DFT results

r²SCAN run on Al2In3N4As in R3m, (11-20) facet, slab thickness = 3.5 Å finished: avg. NN distance rNN = 1.952 Å, z_max − z_min of the slab's atomic positions = 3.118 Å, closest atom–atom distance = 1.784 Å
r2SCAN+D3(BJ) run on WTaS4 in Pmmn, freestanding sheet, 3-layer finished: avg. NN distance rNN = 2.419 Å, vertical height h between the lowest and highest atoms = 15.37 Å, mean layer spacing = 6.121 Å
GGA-PBEsol run on Eu5Pd2 in C2/c, (100) surface, 8.2 Å film finished: avg. NN distance rNN = 2.937 Å, z_max − z_min of the slab's atomic positions = 7.107 Å, closest atom–atom distance = 2.919 Å
r²SCAN run on AlIn2F6 in C2/m, (010) facet, slab thickness = 10.8 Å finished: avg. NN distance rNN = 1.873 Å, z_max − z_min of the slab's atomic positions = 9.556 Å, closest atom–atom distance = 1.787 Å
HSE run on antifluorite dimagnesium carbide, (111) facet, slab thickness = 15.7 Å finished: avg. NN distance rNN = 2.343 Å, z_max − z_min of the slab's atomic positions = 14.08 Å, closest atom–atom distance = 2.339 Å
GGA-PBEsol run on hcp cobalt, (0001) facet, slab thickness = 6.0 Å finished: avg. NN distance rNN = 2.407 Å, z_max − z_min of the slab's atomic positions = 3.895 Å, closest atom–atom distance = 2.407 Å
HSE run on Cd5S3Te2 in R3m, (11-20) facet, slab thickness = 8.6 Å finished: avg. NN distance rNN = 2.580 Å, z_max − z_min of the slab's atomic positions = 7.675 Å, closest atom–atom distance = 2.470 Å
GGA-PBEsol run on SnCoMn2 in F-43m, (110) facet, slab thickness = 6.3 Å finished: avg. NN distance rNN = 2.504 Å, z_max − z_min of the slab's atomic positions = 5.047 Å, closest atom–atom distance = 2.407 Å
r2SCAN+D3(BJ) run on AgBrCl in P21/m, freestanding sheet, 2-layer finished: avg. NN distance rNN = 2.517 Å, vertical height h between the lowest and highest atoms = 8.932 Å, mean layer spacing = 5.725 Å
r²SCAN run on Al5CuNi2Ti2 in P4/mbm, (100) facet, slab thickness = 4.3 Å finished: avg. NN distance rNN = 2.396 Å, z_max − z_min of the slab's atomic positions = 3.018 Å, closest atom–atom distance = 2.270 Å
GGA-PBEsol run on WRu3Al2, (110) film, about 8 Å thick ({110} on the underlying cubic axes), with Ni for the outermost Al finished: avg. NN distance rNN = 2.500 Å, vertical height h between the lowest and highest atoms = 6.415 Å, minimum distance d_min from a substitution site to any atom in the rest of the slab = 2.467 Å
r²SCAN run on Ga2Rh3V in P4/mmm, (110) facet, slab thickness = 8.0 Å finished: avg. NN distance rNN = 2.534 Å, z_max − z_min of the slab's atomic positions = 6.570 Å, closest atom–atom distance = 2.434 Å
GGA-PBEsol run on Ni2Pt2Co in R3m, (11-20) facet, slab thickness = 7.9 Å finished: avg. NN distance rNN = 2.420 Å, z_max − z_min of the slab's atomic positions = 6.738 Å, closest atom–atom distance = 2.322 Å
GGA-PBEsol run on MoCoGe, (001) film, about 14 Å thick (on the ordered crystal's own axes), with Zr for the outermost Mo finished: avg. NN distance rNN = 2.412 Å, vertical height h between the lowest and highest atoms = 13.04 Å, minimum distance d_min from a substitution site to any atom in the rest of the slab = 2.640 Å
r²SCAN run on V3Rh2Pt in P4/mmm, (110) surface, 3.8 Å film finished: avg. NN distance rNN = 2.497 Å, z_max − z_min of the slab's atomic positions = 1.862 Å, closest atom–atom distance = 2.459 Å
r²SCAN run on Ni3Sb2As2 in P21/c, (010) facet, slab thickness = 12.7 Å finished: avg. NN distance rNN = 2.375 Å, z_max − z_min of the slab's atomic positions = 11.54 Å, closest atom–atom distance = 2.268 Å
r²SCAN run on GaIn2BiS6 in P21/m, (010) facet, slab thickness = 5.7 Å finished: avg. NN distance rNN = 2.372 Å, z_max − z_min of the slab's atomic positions = 5.916 Å, closest atom–atom distance = 2.144 Å
GGA-PBEsol run on Li5NBr2 in Immm, (010) surface, 6.0 Å film finished: avg. NN distance rNN = 2.018 Å, z_max − z_min of the slab's atomic positions = 4.289 Å, closest atom–atom distance = 1.846 Å
r²SCAN run on BaSrZnP2 in Cmc21, (100) surface, 4.2 Å film finished: avg. NN distance rNN = 2.595 Å, z_max − z_min of the slab's atomic positions = 6.308 Å, closest atom–atom distance = 2.345 Å
r²SCAN run on Pt3Al2 in P63/mmc, (0001) surface, 19.4 Å film finished: avg. NN distance rNN = 2.541 Å, z_max − z_min of the slab's atomic positions = 17.09 Å, closest atom–atom distance = 2.471 Å
r²SCAN run on SbTeSe in C2/m, (100) facet, slab thickness = 18.8 Å finished: avg. NN distance rNN = 2.709 Å, z_max − z_min of the slab's atomic positions = 16.45 Å, closest atom–atom distance = 2.579 Å
r²SCAN run on Rh2KP2 in I4/mmm, (100) facet, slab thickness = 3.9 Å finished: avg. NN distance rNN = 2.466 Å, z_max − z_min of the slab's atomic positions = 2.711 Å, closest atom–atom distance = 2.209 Å
r²SCAN run on SnCuPdSc in F-43m, (110) facet, slab thickness = 4.5 Å finished: avg. NN distance rNN = 2.702 Å, z_max − z_min of the slab's atomic positions = 2.487 Å, closest atom–atom distance = 2.685 Å
r²SCAN run on Rh2Ta in I41/amd, (001) facet, slab thickness = 6.0 Å finished: avg. NN distance rNN = 2.676 Å, z_max − z_min of the slab's atomic positions = 3.946 Å, closest atom–atom distance = 2.649 Å
r²SCAN run on Sn2Au3Sr in C2/m, (100) facet, slab thickness = 8.3 Å finished: avg. NN distance rNN = 2.803 Å, z_max − z_min of the slab's atomic positions = 7.233 Å, closest atom–atom distance = 2.684 Å
GGA-PBEsol run on Zn2NiPt6 in Fmmm, (010) facet, slab thickness = 11.2 Å finished: avg. NN distance rNN = 2.599 Å, z_max − z_min of the slab's atomic positions = 9.088 Å, closest atom–atom distance = 2.573 Å
HSE run on Ag2MgSiTe4 in I-42m, (100) facet, slab thickness = 12.6 Å finished: avg. NN distance rNN = 2.591 Å, z_max − z_min of the slab's atomic positions = 12.78 Å, closest atom–atom distance = 2.440 Å
r²SCAN run on AlAg2La8 in C2/m, (110) facet, slab thickness = 9.8 Å finished: avg. NN distance rNN = 3.096 Å, z_max − z_min of the slab's atomic positions = 9.409 Å, closest atom–atom distance = 3.027 Å
r²SCAN run on La5PAs4 in Immm, (010) facet, slab thickness = 12.2 Å finished: avg. NN distance rNN = 3.021 Å, z_max − z_min of the slab's atomic positions = 9.253 Å, closest atom–atom distance = 2.957 Å
r²SCAN run on InLa3Mg2 in P4/mmm, (110) facet, slab thickness = 13.8 Å finished: avg. NN distance rNN = 3.344 Å, z_max − z_min of the slab's atomic positions = 11.47 Å, closest atom–atom distance = 3.273 Å
HSE run on YLiS2 in I41/amd, (110) facet, slab thickness = 9.5 Å finished: avg. NN distance rNN = 2.561 Å, z_max − z_min of the slab's atomic positions = 7.726 Å, closest atom–atom distance = 2.417 Å
GGA-PBEsol run on Sc2GeTe in R3m, (11-20) facet, slab thickness = 4.0 Å finished: avg. NN distance rNN = 2.627 Å, z_max − z_min of the slab's atomic positions = 2.543 Å, closest atom–atom distance = 2.558 Å